Computed values

Sc3In2Al (space group P4/mmm), neutral Sc vacancy (next to 8 In and 4 Sc), 24-atom cell, from the pure elements / TM (remark: doubtful: it includes the strain energy of another functional's geometry) / defect formation energy 1.70 eV
Ti4CoBi2 (space group C2/c, no. 15), neutral vacant bismuth site (Va_Bi), 28-atom cell, from the pure elements / LDA (remark: doubtful: it includes the strain energy of another functional's geometry) / defect formation energy 3.38 eV
In3GaP3Sb (space group Amm2, no. 38) / mBEEF / mean electron mass 0.06 electron masses
ScAl3As4S16 (space group I-4) / PBEsol / mean electronic relative permittivity 6.070 / long-wavelength refractive index (mean over directions) 2.464
delta-molybdenum mononitride (space group P63mc, no. 186), lithium replacing molybdenum (Li_Mo) (site 1 of 2), 1 in 16 / PBEsol / density of states within about 0.4 eV of the Fermi level 0.426 states/eV per atom
CaAu2Si2 (space group I4/mmm, no. 139), neutral vacant calcium site (Va_Ca), 25-atom cell, from the pure elements / r²SCAN+SOC / defect formation energy 3.65 eV
Ag4Al5(010) (space group P-1, no. 2), 8.5 Å film / r2SCAN / work function 4.20 eV
BaCu2In (space group P63/mmc, no. 194) / LDA / elastic constant C33 69.54 GPa / elastic constant C44 12.10 GPa / Poisson's ratio (Hill average) 0.328 / longitudinal speed of sound in a polycrystal 3.506 km/s / transverse speed of sound in a polycrystal 1.774 km/s / elastic Debye temperature 206.7 K
PuNTe (space group P4/nmm, no. 129) / r²SCAN+D3(BJ) / density of states within about 0.4 eV of the Fermi level 0.738 states/eV per atom / spin polarisation near the Fermi level 46.95 % / largest spin moment on one atom 3.542 μB
RuSeTe(001) (space group P213, no. 198), 6.2 Å film / HISS / electron affinity 3.68 eV
Sr2GeNAs(010) (space group P21/m, no. 11), 3.9 Å film / HSE06 / ionization potential 3.94 eV
CaSnGeP2 (space group R3m, no. 160) / LDA (remark: doubtful: the gap is so narrow that the bands may be crossed or inverted) / calculated band gap 0.11 eV
Ta2Fe3Co, thin film exposing the (10-10) face, about 12 Å thick (on the ordered crystal's own axes), with Mn for the outermost Fe / PBEsol / net moment 0.70 μB per atom
ilmenite-type zinc metastannate, cobalt replacing zinc (Co_Zn), 12.5% Co / r2SCAN / net spin moment of the cell 3 μB / largest spin moment on one atom 2.633 μB
Hf5Ru6Sn (space group Immm, no. 71) / HSE06 / energy of formation -0.97 eV per atom
silica (SiO2) (space group P1, no. 1), carbon replacing oxygen (C_O) (site 3 of 8), 1 in 32 / r²SCANh (remark: doubtful) / calculated widest gap near the Fermi level 4.130 eV [experiment: undoped SiO2 (amorphous, fused silica): band gap = 9.0 eV (298 K)]
TaWIr6 (space group P4/mmm, no. 123), neutral tantalum antisite on the iridium site (Ta_Ir) (site 1 of 2), 32-atom cell / r2SCAN / mean outward shift of the defect site's first shell of neighbours 0.018 Å / largest shift of a host atom 0.063 Å
Mg2AsN3 (space group Cmc21, no. 36), phosphorus replacing nitrogen (P_N) (next to 1 As), 1 in 24 / HSE06 / lattice constant a 10.05 Å / lattice constant b 5.792 Å / lattice constant c 5.043 Å / mean distance from the doped site to its nearest neighbour 2.149 Å / change in volume per atom 2.713 %
CoIrSb2P2 (space group Pc, no. 7) / HSE06 / energy of mixing from IrSbP and CoSbP in the P21/c structure 21.10 meV/atom
Cs2NbBr2I4 (space group I4/mmm, no. 139) / r²SCAN+SOC / density of states within about 0.4 eV of the Fermi level 0.740 states/eV per atom
wolframite indium tantalate / HSE12s / calculated widest gap near the Fermi level 5.653 eV / calculated gap between filled and empty levels 5.653 eV
ZrTi2C3(110) (space group I4/mmm, no. 139), 8.9 Å film / LDA / density of states within about 0.2 eV of the Fermi level 0.193 states/eV per atom
MnTa2S6 (space group C2/m, no. 12), 2D form, 2 layers / HSEsol / net moment 0.11 μB per atom
LaRhGe2 (space group Cmcm), (001) surface, 8.7 Å film / PBEsol / surface energy 1.22 J/m²